| compound | case | theory | remark | barrier to permeation (highest point of the easiest path through the glass, relative to the free gas) [eV] | barrier to diffusion (highest point of the easiest path through the glass, relative to the lowest site) [eV] |
|---|---|---|---|---|---|
| amorphous TiSi₂O₆ network | one Kr atom, at one cell's bottleneck, in a ring of 1 Ti, 7 Si and 8 O atoms, centred 1.77 Å from the nearest atom of the undisturbed glass, closest contact Kr to O 2.76 Å | PBE0-D3(BJ) on r2SCAN+rVV10 geometries | not checked against measurements; a learned potential made the glass | 1.84 | 2.03 |